PBE0-D3(BJ)//ωB97X-D3(BJ) gives the Pt(CO)(OH₂)⁻ + CO channel of dissociative attachment to Pt(CO)₂(OH₂) in the gas phase (remark: not checked against measurements) a thermochemical threshold energy at 0 K of 0.50 eV.
r2SCAN gives an O atom (bonded to 2 In and 1 Ga; 2.63 Å from the defect) at an O vacancy (charge +2; the missing O was bonded to 2 In and 1 Ga; nearest metals Ga at 2.0 Å, In at 2.0 Å, In at 2.9 Å, In at 3.4 Å and Ga at 3.5 Å) in amorphous In-Ga-Zn oxide (In:Ga:Zn = 1:2:1) (remark: not checked against measurements; a learned potential made the glass; includes a lasting rearrangement of the glass; without the cell's charged background, about 0.2 eV higher per unit of positive charge; with the core hole its sign may differ) an initial-state O 1s binding-energy shift (relative to its element's mean in the defect-free film) of 0.10 eV and an initial-state O 1s binding-energy shift (relative to the same atom without the defect) of -0.03 eV.
ωB97M-V/C-PCM//B3LYP-D4 gives the reaction of HCl(aq) with the low-k SiOCH model cluster Si(CH₃)(OH)₂-OSiH₃ that cleaves the Si–O bond (3 further explicit waters, etchant at 1 mol/L, its parts already together, associative path) (remark: this method missed its lab check) a Gibbs energy of the reactant complex relative to the separated reactants (25 °C) of 12.1 kJ/mol, a Gibbs energy of the first transition state relative to the separated reactants (Si-Cl forms and 2 H transfers, 25 °C) of 81.4 kJ/mol, a Gibbs energy of the intermediate relative to the separated reactants (adduct, 25 °C) of 79.7 kJ/mol and a Gibbs energy of the product complex relative to the separated reactants (25 °C) of 49.2 kJ/mol.
LAK on r²SCAN geometries gives an O atom (bonded to 2 Ga and 1 Zn at 1.84 to 1.94 Å) in a-InGaZnO (In:Ga:Zn = 2:3:1) (defect-free, quenched sample 1) (remark: such values missed their lab check; a learned potential made the glass) a quadrupole coupling C_Q of ¹⁷O of 4.20 MHz.
transition-state theory on ωB97M-V//r²SCAN+rVV10 predicts that (cyclopentadienyl)trimethoxohafnium adsorbed on amorphous Si₃N₄ surface with 4.3 NH₂ nm⁻² and 4.3 NH nm⁻² (1.16 nm² cell, gas at 10 Pa) (remark: not checked against measurements; one patch of a glass that a learned potential made; the slab has a lower form) has a log10 of the equilibrium fractional coverage by the intact molecule, ignoring reactions (250 °C) of -5.7.
rev-vdW-DF2 predicts that HF adsorbed on bare NiSi(010), in the setting Pnma, whose b is the shortest axis (coverage 0.89 per nm², intact) (remark: not checked against measurements; the thin slab distorts; the surface is metastable, as it has a lower form; at best metastable, as a reacted form is lower in r2SCAN+rVV10) has an adsorption energy (negative if bound) of -0.21 eV.
PBEsol on r²SCAN geometries predicts that vacancy-mediated Cu diffusion in cubic nickel monoaluminide (No. 221) (on Al's site, paired with a vacancy of Al, rich limits set by the pure elements or spontaneous vacancies, ignoring other compounds) (remark: the same calculation in r2SCAN missed its lab check; diffusion in real samples may be far faster) has an activation energy of diffusion with equilibrium vacancies (Ni-rich) of 3.26 eV and an activation energy of diffusion with equilibrium vacancies (Al-rich) of 4.38 eV.
r²SCAN+rVV10 predicts that GaAs(110) slab, initially bare, with Cl surface coverage of 1.5 atoms per square nanometre (1.35 nm² cell) has a mean Bader charge before the modification (surface Ga bonded to 1 Cl of the added atoms) of 0.68 e, a mean Bader charge after the modification (surface Ga bonded to 1 Cl of the added atoms) of 0.98 e, a mean length of the intact back bonds to As before the modification (surface Ga bonded to 1 Cl of the added atoms) of 2.416 Å and a mean length of the intact back bonds to As after the modification (surface Ga bonded to 1 Cl of the added atoms) of 2.478 Å.
rev-vdW-DF2 gives gaseous Cu(C7H11N2)(C6H12) (C7H11N2 has SMILES CC([NH-])=CC1=NCCC1, C6H12 has SMILES C=CC(C)(C)C) (from the crystal with space group P212121, 4 formula units per primitive cell) a dipole moment of 0.25 D, a mean Cu-N bond length of 1.906 Å and a mean Cu-C bond length of 1.990 Å.
rev-vdW-DF2//r²SCAN+rVV10 gives initially bare CoSi2(111), ending in a Si-Co-Si trilayer, after adsorbing 3.6 H per nm² (1.10 nm² cell) a work function of 4.99 eV and a change in work function from the unmodified surface of -0.31 eV.
HSE06-D3(BJ)//r²SCAN+rVV10 predicts that the reaction PhPO3H2 → C6H6O3P* + H* (by O-H scission; PhPO3H2 = phenylphosphonic acid) on amorphous Al2O3 with 7.2 OH per nm² (1.11 nm² cell) (remark: r2SCAN+rVV10 missed its lab check on barriers; a lower path may exist; one patch of a glass that a learned potential made; other bonds change too; the slab has a lower form) has a transition-state energy (relative to the separated reactants) of -1.68 eV.
RPBE ΔSCF on r²SCAN+rVV10 geometries predicts that a C atom (bonded to 3 H and Si) of gaseous trichloro(methyl)silane (SiMeCl3) (isolated molecule) has a core-level C 1s binding energy (from the vacuum level, calibrated to one measured line) of 290.83 eV and a core-level C 1s binding-energy shift (relative to C bonded to 4 H in gaseous CH4) of -0.01 eV.